First-principles data

Calculations on the recoil ejection of Br from the surface of reconstructed OH-terminated amorphous Al2O3 surface after OH-to-Br exchange at 0.9 nm⁻² (Br atom 0.55 Å below the topmost atom, with 1 Br-Al bond to the surface, 6.992 eV recoil along the outward surface normal, 1.11 nm² cell, 0 K, single trajectory) with r2SCAN molecular dynamics (remark: the fragment may still share charge with the slab where its flight was stopped; a learned potential made the glass) yield an attractive force drawing Br back to the surface after 13.3 fs of 1.86 eV/Å, an attractive force drawing Br back to the surface after 26.8 fs of 1.91 eV/Å, an attractive force drawing Br back to the surface after 40.3 fs of 1.69 eV/Å, an attractive force drawing Br back to the surface after 56.8 fs of 1.32 eV/Å, an attractive force drawing Br back to the surface after 73.3 fs of 1.02 eV/Å and an attractive force drawing Br back to the surface after 92.8 fs of 0.83 eV/Å.